surface reaction NH* + O* → OH* + N* on the Ru(10-15) surface by harmonic transition-state theory on r²SCAN+rVV10//rev-vdW-DF2 (remark: the same calculation in rev-vdW-DF2 missed its lab check on barriers) → log10 of the forward reaction rate per site in s⁻¹ at unit coverages and 200 °C 6.4, log10 of the forward reaction rate per site in s⁻¹ at unit coverages and 300 °C 7.5, log10 of the forward reaction rate per site in s⁻¹ at unit coverages and 400 °C 8.3, log10 of the reverse rate constant in s⁻¹ at 300 °C, per site at unit coverages 7.9
reaction MoHCp(CO)3* → MoH(cyclo[CCHCHCHCH])(CO)3* + H* on Mo(110) by harmonic transition-state theory on RPBE//rev-vdW-DF2 (remark: a much lower path may exist; it probably has a faster way to split) → log10 of the forward rate constant in s⁻¹ at 200 °C -5.7, log10 of the forward rate constant in s⁻¹ at 300 °C -2.2, log10 of the forward rate constant in s⁻¹ at 400 °C 0.2, log10 of the reverse rate constant in s⁻¹ at 300 °C, per site at unit coverages -3.4, log10 of the reactive sticking coefficient at 300 °C 0.0